First-principles data

Mo(110), with half a layer of O in threefold hollows (2×1), etch step *Mo + *OH + HCl(g) → *Mo-Cl + H2O(g) (HCl turning OH into H2O; once the site has reacted with 1 HCl), 1.12 nm² surface cell by r2SCAN+rVV10 (remark: not checked against measurements) -> E_ads of the reactant prior to reaction (more negative = stronger binding) -0.48 eV, reaction energy ΔE = E(separated products) − E(separated reactants) -0.29 eV, E_rxn at the best site found, isolated reactants to isolated products -0.50 eV, reaction energy to the adsorbed products, referenced to the separated reactants, excluding desorption -1.12 eV
TiSi2 (Fddd), Al on Si's site, rich limits set by the pure elements or spontaneous vacancies, ignoring other compounds by PBEsol on r2SCAN geometries (remark: not checked against measurements) -> solution energy of Al under Ti-rich conditions, relative to bulk Al -0.38 eV, solution energy of Al under Si-rich conditions, relative to bulk Al 0.62 eV
isolated Sr⁰–Lu⁰ atom pair, lowest-lying state found, measured from the free-atom dissociation limit by scalar-relativistic r2SCAN (remark: not checked against measurements) -> interaction potential at an internuclear distance of 0.8 Å 557.3 eV, interaction potential at an internuclear distance of 0.9 Å 346.1 eV, interaction potential at an internuclear distance of 1 Å 219.7 eV, interaction potential at an internuclear distance of 1.1 Å 142.5 eV, interaction potential at an internuclear distance of 1.2 Å 93.96 eV, interaction potential at an internuclear distance of 1.3 Å 63.18 eV
e + InCl3(CO) → Cl + InCl2(CO)+ + 2e (dissociative ionization, gas phase) by ωB97M-V//ωB97X-D3(BJ) (remark: not checked against measurements) -> thermochemical threshold Eth(0 K) 11.46 eV
amorphous phase of InGaZnO4 (270 K/ps quench), In atom (bonded to 6 O; 3.75 Å from the defect) at an O vacancy (charge 0; the missing O was bonded to 2 In and 1 Ga; nearest metals In at 1.7 Å, In at 1.8 Å, Ga at 2.4 Å, Ga at 3.5 Å and In at 3.7 Å) by r2SCAN meta-GGA (remark: such values missed their lab check, which had only other elements; a learned potential made the glass; includes a lasting rearrangement of the glass) -> C_Q(¹¹⁵In) 204 MHz, EFG asymmetry parameter η 0.78
N(CH3)2* on Al/Ni-terminated NiAl(110) precovered with 6.4 O*/nm², surface cell area 0.94 nm² by r2SCAN+rVV10//rev-vdW-DF2 (remark: the same calculation in rev-vdW-DF2 missed its lab check on clean surfaces; the search may have missed a lower arrangement of the layer) -> energy of formation from CH4(g), NH3(g) and H2(g) 1.40 eV, change in adsorbate binding energy from the clean surface (positive = weakened, negative = strengthened) -0.30 eV
intermediate in the aqueous cleavage of the Si-N bond of Si(OSi(OH)3)(OH)2-NHSiH3 (a cluster model of nitride with silica on it) by HF with H3O⁺, 3 further explicit waters, etchant at 1 mol/L, its parts already together, associative path; at this point: adduct by ωB97M-V/SMD//B3LYP-D4 -> Si–N(leaving group) Wiberg bond index 0.43, intrinsic atomic orbital (IAO) charge on the Si center 1.91 e, leaving N atom charge (IAO) -0.94 e, new-bond Si–F Wiberg index 0.50
a-InGaO (In:Ga = 1:2), O atom (bonded to 1 In and 2 Ga at 1.88 to 2.06 Å), pristine structure from quench run 1 by LAK on r2SCAN geometries (remark: such values missed their lab check; a learned potential made the glass) -> ¹⁷O quadrupolar coupling constant C_Q 3.94 MHz
amorphous carbon hydrogenated to 36 at.% H (model composition C96H54), one HCl molecule, at one cell's bottleneck, in a ring of 24 C atoms, centred 1.65 Å from the nearest atom of the undisturbed glass, closest contact H to C 1.62 Å, at the transition state by r2SCAN+rVV10 (remark: the glass is a bond-switching model; for the intact gas, which may also react with the glass; a lower path may be missing) -> sum of the net Bader charges of the molecule's atoms -0.12 e, length of the intramolecular bond (r_intra) 1.317 Å, displacement of the most displaced atom of the amorphous host 0.82 Å, glass strain energy 0.89 eV
the transition state of the gas-phase insertion BBr3 + SiCl2 → BBr2SiBrCl2, singlet path by ωB97X-D3(BJ) -> breaking B–Br bond length 1.93 Å, B–Br Mayer BO (bond being broken) 1.24, d(B–Si) of the forming bond 2.81 Å, MBO of the forming B–Si bond 0.18, d(Si–Br) of the forming bond 3.04 Å, MBO of the forming Si–Br bond 0.18
magnesium- and zirconium-codoped wurtzite Al0.75Sc0.25N, with 2.08% and 2.08% of cation sites occupied, respectively, zero pressure, one Al34Sc12ZrMgN48 SQS by HSE06 hybrid DFT (remark: this method missed its lab check) -> computed VBM–CBM gap (counting any defect levels) 4.75 eV
2×1 reconstruction of Si(100) saturated with one H per dimer atom, compared against amorphous SiO2 carrying 4.1 OH per nm², initial uptake of GeCl4 with no inhibitor, at 10 Pa precursor by transition-state theory on r2SCAN+rVV10 (no better than guessing on published processes) (remark: this method missed its lab check on sticking probabilities; first steps on ideal surfaces, not a film's selectivity; one patch of a glass that a learned potential made; the reference surface relaxed to a lower form; the slab has a lower form; this approach missed its lab check on selectivity; uptake on SiO2 may be too high) -> base-10 logarithm of the ratio of uptake rates on H-passivated Si versus SiO2 at 500 °C -4.6, base-10 logarithm of the ratio of uptake rates on H-passivated Si versus SiO2 at 600 °C -3.8